[r2SCAN+SOC] Sc₃IrRh₂Sn₃ (#189) (remark: doubtful: it includes the strain energy of another functional's geometry): formation energy from the elements = -0.9 eV/atom
[PET-OMat-S (machine-learned potential)] Ca₃Pt₂In₃ (#157), Ir_{Pt}, 1 of 6 replaced: energy of substitution = 1.1 eV
[optB88-vdW] Ag₃PSe₄ (#218), Sn_{P}, 1 of 4 replaced: calculated energy of the lowest unoccupied state relative to the highest occupied state = 0.000 eV
[HSE] Cr3Si-type V₃Ni: formation energy from the elements = -0.1 eV/atom
[GGA-PBEsol] Ir₂CoPt (#99), Pd_{Co}, 1 of 8 replaced: mean density of states in a window of roughly ±0.4 eV centred on E_F = 1.173 states/eV per atom, spin polarization around the Fermi energy = -13.51 %, net magnetic moment of the simulation cell (spin only) = 10.4 μB, largest local spin magnetic moment μ_spin = 1.532 μB
[GGA-PBEsol] (100) BaPd₂Sb₂ surface (#129), 4.7 Å thick layer: surface energy = 0.7 J/m2
[r2SCAN+SOC] La₃Pt₄Zn₄ (#12): mean density of states in a window of roughly ±0.4 eV centred on E_F = 0.492 states/eV per atom
[BEEF-vdW] La₃SnO₃ (#2), S_{O} (site 3 of 3), 1 of 12 replaced (remark: doubtful: it includes the strain energy of another functional's geometry): energy of substitution = 2.5 eV
[GGA-PBEsol] Ca4RhPd3 (P4/mmm), neutral Pd vacancy (site 1 of 3), 32-atom cell: mean density of states in a window of roughly ±0.4 eV centred on E_F = 0.382 states/eV per atom
[DFT-LDA] (100) LaCuZnGa₂ surface (#119), 6.4 Å thick layer: work function Φ = 3.9 eV
[HSE] Zn₃SSeTe (#6): calculated largest gap near E_F = 1.909 eV, calculated energy of the lowest unoccupied state relative to the highest occupied state = 1.909 eV
[GGA-PBEsol] Ta₅W₄Ru, slab model of the (110) surface, about 9 Å thick, with cobalt in place of the outermost ruthenium: mean distance to the closest neighbouring atom = 2.670 Å, distance between the outermost atomic planes = 6.746 Å, substituent–host nearest-neighbor distance in the film = 2.460 Å